We ran r2SCAN+rVV10 on tetragonal (P42/nmc) ZrO2 with Al on 12.5% of the cation sites and compensating vacancies on 3.12% of the O sites (clamped to the polar phase's (001) plane at -2% biaxial strain, in its own lowest orientation, one quasi-random Zr28Al4O62 cell) (remark: the tetragonal cell is distorted, and is tetragonal only on average) and found that its average transverse effective charge Z*T of Al is 3.23 e, its average transverse effective charge Z*T of Zr is 5.29 e and its average transverse effective charge Z*T of O is -2.60 e.